Calculated properties

We ran HSE06@PBE on the (0 1 0) face of SiO₂ (Pna2₁) (d_slab = 7.1 Å) and found that its theoretical bandgap is 5.52 eV. When bulk SiO2 (phase not stated) is measured, the band gap is 9.0 eV (300 K). When the (100) surface of ZrO2 (Pca21) (7.9 Å film) is calculated with GGA-PBE, the electron affinity χ is 3.73 eV. In the lab, ZrO2 (phase not stated) shows an electron affinity of 2.4 eV. We ran GGA-PBEsol on neutral Sb on the As site in CuPt-ordered Ga₂AsSb (calculated in a cell of 28 atoms) (remark: doubtful) and found that its D(E) averaged from about 0.4 eV below to about 0.4 eV above E_F is 0.035 states/eV per atom. We ran GGA-PBE on Cd-site Al in CdZnS₂ (P4̄m2) (on 1 of 8 sublattice sites) and found that its theoretical widest DOS gap near the Fermi level E_F is 1.347 eV and its theoretical HOMO-LUMO gap is 0.000 eV. We ran HSE on BVS4 (I-4) and found that its theoretical direct band gap is 1.465 eV. We ran DFT-LDA on GeSi₂ (I4̄m2) (remark: doubtful: it relaxed to a cell whose proportions differ from the given one's by over 8%) and found that its mean atomic volume is 20.5 Å^3/atom. We ran DFT-LDA on InAlSeTe (Pm) and found that its CBM effective mass is 0.12 m0. We ran HSE on a sheet of Sb₂Te₃ (R3̄m) (layer count 2) and found that its electron affinity χ is 4.22 eV.